{"formula": "Pd5Te3", "sg": "C2", "xc": "r2SCAN+rVV10", "volume [Å³/atom]": 20}
{"formula": "Sc3Fe3GaGe2", "sg": "P-62m", "xc": "r2SCAN", "volume [Å³/atom]": 16}